Simulation summary

* W_Ga-F complex near the a-Al₂O₃/a-InGaZnO₄ interface, at a depth of 0.5 Å in amorphous InGaZnO₄ from interface 1: HISS (remark: one site in one model; includes a wider rearrangement of the stack; not checked against measurements) binding energy (positive if bound) relative to a free F atom (charge +2 before and after) 4.92 eV, binding energy (positive if bound) relative to a free F atom (Fermi level at the VBM of amorphous InGaZnO4) 0.61 eV, binding energy (positive if bound) relative to a free F atom (Fermi level at mid-gap of amorphous InGaZnO4) 2.38 eV, binding energy (positive if bound) relative to a free F atom (Fermi level at the CBM of amorphous InGaZnO4) 4.24 eV